ωB97M-V//PBE0-D3(BJ) run on gas-phase reaction TiEtCl3 → TiHCl3 + C2H4 (remark: not checked against measurements) finished: heat of reaction at 298 K (ΔH, negative if exothermic) = 146.1 kJ mol⁻¹, reaction Gibbs free energy at 298 K and 1 bar = 104 kJ mol⁻¹, reaction Gibbs free energy at 500 K and 1 bar = 73 kJ mol⁻¹, reaction Gibbs free energy at 700 K and 1 bar = 44 kJ mol⁻¹
rev-vdW-DF2 with HSE06 band edges run on 2H-MoS2, interstitial P, chemical potentials referenced to the elemental phases (remark: a lower state may be missing; not checked against measurements) finished: ΔHf (EF = E_VBM + Eg/2) = 2.73 eV, thermodynamically stable charge state at EF = E_VBM + Eg/2 = -1 e
r²SCAN on r²SCAN+rVV10 geometries run on clean Co(0001) surface, Cl atom (in Cl2MoO; bonded to Mo) of reacted MoOCl4 (split into Cl2MoO (on Co) and 2 × Cl (on Co)), surface coverage 1.19 nm⁻² (remark: other products may be lower) finished: Cl Bader charge (ground state) = -0.51 e, Bader charge of Cl with the core hole (hole charge included) = 0.02 e, core-hole-induced increase in the adsorbate's Bader electron count (overestimates CT) = 0.85
RPBE//rev-vdW-DF2 run on reaction cyclo[C(CH2CH3)CH2CH2CHCH]* → EtCpH* + H* on Co/Si-terminated CoSi2(110), EtCpH: 1-ethylcyclopentadiene (remark: not checked against measurements) finished: ΔE of reaction with adsorbates at infinite separation = 0.43 eV
HSE06 + one-dimensional multiphonon theory run on Si, substitutional Au dopant, μ_tot(q = +1) = 2 μB, μ_tot(q = 0) = 1 μB (remark: the spin is unsure; from an extrapolated curve; such values missed their lab check badly, and real capture can be far faster) finished: hole trapping cross-section at 300 K, direct multiphonon mechanism, trap charge 0 before capture = 7.6e-15 cm², hole trapping cross-section at 150 K, direct multiphonon mechanism, trap charge 0 before capture = 6.8e-15 cm², hole trapping cross-section at 450 K, direct multiphonon mechanism, trap charge 0 before capture = 7e-15 cm², hole capture coefficient Cp at 300 K by direct multiphonon capture, initial charge state 0 = 1.2e-07 cm³/s, activation energy of the hole capture cross section near 300 K for charge state 0 = 0.00 eV
r²SCAN-D4//ωB97X-D3(BJ) run on Zn–Cl bond in gas-phase ZnCl (remark: not checked against measurements) finished: BDE at 0 K = 2.35 eV
ωB97M-V//ωB97X-D3(BJ) run on the gas-phase dissociation C5Me5 → C10H14 (SMILES C=C1C(C)=C(C)C(C)=C1C) + H, parent molecule: pentamethylcyclopentadienyl radical (remark: not checked against measurements) finished: BDE at 0 K = 2.22 eV
rev-vdW-DF2 run on Sb substituting for one Pd atom in the first layer of the Pd(111) surface finished: Δz of Sb from the topmost clean-surface atoms (positive outward) = 0.02 Å, distance of Sb from the ideal lattice position = 0.02 Å, r(Sb–nearest Pd) = 2.77 Å, q_Bader(Sb) = 0.63 e, maximum displacement of the host atoms = 0.04 Å
LC-ωPBE-D3(BJ)/SMD//B3LYP-D4 with no outer waters run on aqueous conversion of [Ga(NH3)3(H2O)3]³⁺ (octahedral, singlet) to [Ga(NH3)3(H2O)2]³⁺ (trigonal bipyramidal, singlet), mass-balanced with liquid-phase water (remark: not checked against measurements) finished: ΔG°(25 °C) = 11.5 kJ mol⁻¹
PBEsol on r²SCAN+rVV10 geometries run on free-standing (011) slab of polar orthorhombic (Pca21) HfO2 with 7 cation layers, polar c axis, bare surfaces (remark: not checked against measurements) finished: E(parent bulk) − E(monoclinic P21/c bulk) = 60.0 meV per cation
RPBE-D3//r²SCAN+rVV10 run on SiMe3Cl adsorbed on amorphous Al2O3 with 7.2 OH per nm², adsorbed as the whole molecule, 0.90 per square nanometre (remark: not checked against measurements; one small patch, and a learned potential made the glass; the surface is metastable, as it has a lower form; at best metastable, as a reacted form is lower in r2SCAN+rVV10) finished: energy of adsorption, negative when adsorption is favorable = -0.68 eV
DFT (PBEsol) run on RhNb (P2/m) (remark: not checked against measurements; the lattice has imaginary phonons at 295 K in one or more functionals) finished: ballistic conductance per unit area across the (111) plane = 1.06 ×10¹⁵ S/m², average Sharvin conductance per unit area over all plane orientations = 1.00 ×10¹⁵ S/m²